Compound & Space group & Case & Functional & Remark & Hole mass (harmonic mean over directions) [m_e] \\
\hline
ordered BeZnTe$_{0.5}$S$_{1.5}$ & Cm & - & rMS-RPBEl & doubtful & 0.357 \\
PbCd$_{4}$Se$_{5}$ & Imm2 & -4.5% uniaxial deformation along [001] & TM & doubtful & 3.775 \\